First-principles data

We ran PBE spin-spin tensor on ClV⁺ in 3C-SiC with back Sn+Sn+Sn at (+0.4, −2, −2)% strain and found that its axial zero-field splitting (ZFS) constant D is 1406 MHz and its rhombic zero-field splitting parameter E is 106 MHz.